Calculated properties

| crystal | space group | system | theory | remark | result | measured |
|---|---|---|---|---|---|---|
| La₃RuPb | Pm-3m | - | vdW-DF-cx | - | formation energy -0.35 eV atom⁻¹ | - |
| CaLaGaSn | Amm2 | - | PBEsol | without LO-TO splitting | ω_max(Γ) 177 cm^-1 | - |
| Ba4ZrTaRu2O12 | R-3m | +0.5% biaxial strain in the (0001) plane | r2SCAN | - | mean atomic volume 14.4 A^3/atom | - |
| MgAl₂Se₄ | R-3m | - | LDA | - | calculated minimum direct band gap 0.964 eV | - |
| VNi₃Se₄ | Ima2 | - | PBEsol | - | formation energy -0.36 eV atom⁻¹ | - |
| BeZn₆Se₇ | R3m | - | r2SCAN | - | C13 38.33 GPa; C33 128.9 GPa; C44 27.97 GPa; Hill-averaged Poisson ratio 0.295; polycrystalline longitudinal sound velocity 4.602 km/s; isotropic aggregate V_S 2.481 km/s | - |
| Hf₂MnAu₉ | P4/mmm | - | PBEsol | - | density ρ 17.25 g/cm^3; unit-cell edge length a 4.178 angstrom; average nearest-neighbor distance at the 12-coordinate Hf site 2.928 angstrom | - |
| tungsten mononitride | Pnma | - | PBEsol | - | formation energy -0.40 eV atom⁻¹ | WN (phase not stated): formation enthalpy = -24 kJ/mol |